Within transition-state theory on HSE06-D3(BJ)//r²SCAN+rVV10, the reaction OH* + CF3COOH → O2CCF3* + H2O on amorphous SiO2 with 4.1 OH/nm² (1.45 nm² cell, gas at 10 Pa) (remark: r2SCAN+rVV10 missed its lab check on sticking probabilities; one patch of a glass that a learned potential made; the slab has a lower form) is found to have an activation energy of the reaction from the adsorbed state, from the local Arrhenius slope at 250 °C of 1.12 eV, a log10(k/s⁻¹) from the adsorbed state at 250 °C of 0.8, a lg(k_rev/s⁻¹), T = 250 °C of 4.4 and a log10 of the reactive sticking coefficient at 250 °C of -8.6. Within transition-state theory on r²SCAN+rVV10, the reaction [C2H3O2]* + Ru(PhEt)(Et-chd) → [C2H3O2]Ru(PhEt)* + Et-chd (Ru(PhEt)(Et-chd) = (1-ethyl-1,4-cyclohexadiene)(ethylbenzene)ruthenium) at a full inhibitor layer of acetic acid (bound by AcOH + NH2* → C2H3O2* + NH3; 4.3 per nm²) on amorphous Si3N4 with 4.3 NH2 and 4.3 NH per nm² (1.16 nm² cell, gas at 10 Pa) (remark: not checked against measurements; crowded by its periodic images; from a constrained structure, not a true saddle; its edge-sharing tetrahedra may be unusually reactive; one patch of a glass that a learned potential made; the products lie above the transition state; the slab has a lower form; with estimated vibrations) is found to have an activation energy of the reaction from the adsorbed state, from the local Arrhenius slope at 250 °C of 2.61 eV, a base-10 logarithm of the Arrhenius A factor for reaction from the adsorbed precursor state in s⁻¹ at 250 °C of 15.5 and a log10(k/s⁻¹) from the adsorbed state at 250 °C of -9.6. Within transition-state theory on rev-vdW-DF2//r²SCAN+rVV10, the reaction TiCl4 → TiCl4* (between the inhibitors) at a full inhibitor layer of butanethiol (bound by BuSH → C4H9S* + ½ H2; 5.7 per nm²), less one molecule per cell, on bare Ru(0001) (1.57 nm² cell, gas at 10 Pa) (remark: not checked against measurements; each molecule is taken to wait as the bound ion; from a constrained structure, not a true saddle; the adsorbed precursor is ionized, so this holds only at about one per cell; the inhibitors move aside, over an unknown barrier; the top may be a constrained point on the way into the layer; with estimated vibrations) is found to have an activation energy of the reaction from the adsorbed state, from the local Arrhenius slope at 250 °C of 0.87 eV and a log10(k/s⁻¹) from the adsorbed state at 250 °C of 3.6. Within transition-state theory on r²SCAN+rVV10, the reaction [C4H10O3P]* + Ru(tmm)(CO)3 → [C4H10O3P]Ru(tmm)(CO)2* + CO (Ru(tmm)(CO)3 = tricarbonyl(trimethylenemethane)ruthenium) at a full inhibitor layer of butylphosphonic acid (bound by BuPO3H2 + OH* → PC4H10O3* + H2O; 5.4 per nm²) on amorphous Al2O3 with 7.2 OH/nm² (1.11 nm² cell, gas at 10 Pa) (remark: not checked against measurements; from a constrained structure, not a true saddle; one patch of a glass that a learned potential made; the reference layer relaxed to a lower form; the slab has a lower form; with estimated vibrations) is found to have an activation energy of the reaction from the adsorbed state, from the local Arrhenius slope at 250 °C of 3.74 eV, a base-10 logarithm of the Arrhenius A factor for reaction from the adsorbed precursor state in s⁻¹ at 250 °C of 12.0, a log10(k/s⁻¹) from the adsorbed state at 250 °C of -24.0 and a log10 of the reactive sticking coefficient at 250 °C of -37.2. The reaction [C6H6N]* + Ru(EtCp)2 → EtCp* + [C6H6N]Ru(EtCp)* (Ru(EtCp)2 = bis(ethylcyclopentadienyl)ruthenium) at a full inhibitor layer of aniline (bound by aniline → C6H6N* + ½ H2; 4.5 per nm²), less one molecule per cell, on bare TiN(100) (1.78 nm² cell, gas at 10 Pa) was studied in transition-state theory on optB88-vdW//r²SCAN+rVV10 (remark: not checked against measurements; a lower path may exist; from a constrained structure, not a true saddle; its electronic state is in doubt; with estimated vibrations), where its activation energy of the reaction from the adsorbed state, from the local Arrhenius slope at 250 °C equals 4.90 eV and its log10(k/s⁻¹) from the adsorbed state at 250 °C equals -33.7. The reaction C2H3O2* + H2 → AcOH + H* at a full inhibitor layer of acetic acid (bound by AcOH + OH* → C2H3O2* + H2O; 6.7 per nm²) on amorphous HfO2 with 6.7 OH per nm² (1.19 nm² cell, gas at 10 Pa) was studied in transition-state theory on optB88-vdW//r²SCAN+rVV10 (remark: r2SCAN+rVV10 missed its lab check on layers' densities and losses; an approximate top, which may be no true saddle; an unconfirmed saddle; one patch of a glass that a learned potential made; with estimated vibrations), where its activation energy of the reaction from the adsorbed state, from the local Arrhenius slope at 250 °C equals 2.11 eV, its log10(k/s⁻¹) from the adsorbed state at 250 °C equals -8.8, its lg(k_rev/s⁻¹), T = 250 °C equals 11.5 and its log10 of the reactive sticking coefficient at 250 °C equals -22.0. Within transition-state theory on r²SCAN+rVV10, the reaction Ru(tmm)(CO)3 → C7H5O3Ru* + H* (by C-H scission; Ru(tmm)(CO)3 = tricarbonyl(trimethylenemethane)ruthenium) at a full inhibitor layer of pyridine (bound by pyridine → C5H4N* + ½ H2; 4.7 per nm²), less one molecule per cell, on bare W(110) (1.48 nm² cell, gas at 10 Pa) (remark: not checked against measurements; from a constrained structure, not a true saddle; the inhibitors move aside, over an unknown barrier; the top may be a constrained point on the way into the layer; with estimated vibrations) is found to have an activation energy of the reaction from the adsorbed state, from the local Arrhenius slope at 250 °C of 0.72 eV, a base-10 logarithm of the Arrhenius A factor for reaction from the adsorbed precursor state in s⁻¹ at 250 °C of 10.4, a log10(k/s⁻¹) from the adsorbed state at 250 °C of 3.4, a lg(k_rev/s⁻¹), T = 250 °C of 1.6 and a log10 of the reactive sticking coefficient at 250 °C of -7.1.